Calculated properties

compound & space group & system & method & result \\
\hline
Co7Ni8Ga & #25 & - & DFT (PBEsol) & mean spin polarisation of a current that phonons alone scatter 89 %; largest spin polarisation along any direction of a current that phonons alone scatter 93 %; size of the mean spin polarisation of a current that phonons alone scatter 89 %; phonon-limited resistivity at 300 K along the best direction 4.52 μΩ cm \\
Sr2OsMoO6 & #14 & - & r²SCAN+U & net moment 0.00 μB/atom \\
Be2Ge3O8 & C2/m & - & DFT (r2SCAN) & shear modulus 132 GPa; Young's modulus 329 GPa \\
AlBPN & #160 & (11-20) surface plane & r²SCAN+rVV10 & surface energy 1.78 J/m2 \\
SrNiCuP2 & #119 & - & DFT (r2SCAN) & calculated band gap 0.00 eV \\
Ba3CdCo2O6 & #62 & - & r²SCAN+U & volume 16.3 Å³/atom \\
SiP & P42/m & (110) surface & DFT (r2SCAN) & surface energy 0.63 J/m2 \\
monoclinic MnSb2S4 & - & - & hybrid DFT (HSE06) & calculated least direct gap 2.07 eV \\